Within MACE-MPA-0 (machine-learned potential), hexagonal Y2O3 (P-3m1, no. 164) ((11-20) in-plane biaxial strain of +3%, no out-of-plane cell relaxation) is found to have an E_strained − E_unstrained of 21.81 meV/atom and an average in-plane stress (σxx + σyy)/2 (tensile > 0) of 7.849 GPa.